Q: What does r2SCAN give for Cu incorporated on the Co sublattice (CuCo) (next to 4 Ge, 2 Pd and 6 Ti) in titanium cobalt palladium germanide (Ti2CoPdGe2) (Amm2) (on 1 of 6 sublattice sites)?
A: The electronic DOS in a window of about ±0.4 eV centered on the Fermi energy is 0.571 states/eV per atom, the degree of spin polarisation around EF is 0.85 %, the net μ_spin per cell is 7.297 μ_B and the maximum local spin moment is 1.466 μ_B.

Q: What does r2SCAN give for the CdZn4SeTe4(11-20) surface (R3m) (6.4 Å slab)?
A: The calculated bandgap energy is 2.1 eV.

Q: What does r2SCAN give for the (100) surface of Co-Pt compound Co2Pt (Pnma) (10.3 Å slab)?
A: The net magnetization is 1.5 μ_B/atom.

Task: estimate the r2SCAN result for the Au-Cu-Mg-Zn compound AuCu4Mg2Zn2 (Imm2).
Answer: mean nearest-neighbour (NN) distance of magnesium for a coordination number of 12 2.743 angstrom

Q: What does HSE06 give for a neutral In vacancy (next to 4 In and 8 Sc) in Sc2HfIn3 (P4/mmm) (24-atom cell)?
A: The electronic DOS in a window of about ±0.4 eV centered on the Fermi energy is 0.643 states/eV per atom.

Task: estimate the SOGGA11 result for the Mn-Pt-Ag compound Mn2PtAg (F222).
Answer: average volume per atom 16 Å³ per atom

Task: estimate the r²SCAN+SOC result for BaMgPdZn (R3m).
Answer: electronic DOS in a window of about ±0.4 eV centered on the Fermi energy 0.538 states/eV per atom

Q: What does HSE06 give for La incorporated on the Y sublattice (LaY) in orthorhombic YAlO3 (on 1 of 8 sublattice sites)?
A: The length of lattice vector a is 5.324 angstrom, the unit cell dimension b is 7.396 angstrom, the length of lattice vector c is 5.200 angstrom, the ⟨d⟩ from the doped site to its 8 NNs is 2.498 angstrom and the atomic volume change ΔΩ/Ω0 is 1.084 %.

Task: estimate the OFR2 result for Ti3Se4 (P63/m).
Answer: electronic DOS in a window of about ±0.4 eV centered on the Fermi energy 0.631 states/eV per atom

Q: What does PBEsol give for the neutral N self-interstitial (N_i) in Ti3GeN (Cmcm) (30 atoms per supercell, pure elements as reference)?
A: The energy of formation is 0.0 eV.

Q: What does r²SCAN+D3(BJ)-ATM give for a neutral I antisite on the Tl site (ITl) in a sheet of lanthanum thallium iodide (LaTlI) (24 atoms per supercell, pure elements as reference) (remark: doubtful: it includes the strain energy of another functional's geometry)?
A: The energy of formation is 0.6 eV.

Q: What does AM05 give for tin selenide (Sn6Se5) (C2/m) (remark: doubtful: it includes the strain energy of another functional's geometry)?
A: The heat of formation is -0.3 eV atom⁻¹.